Simulation summary

crystal	symmetry	functional	atomic volume [A^3/atom]
ZnIn6SbO12	R-3	r²SCAN	13.0
TlCo2Te2	Cmmm	r²SCAN	24.6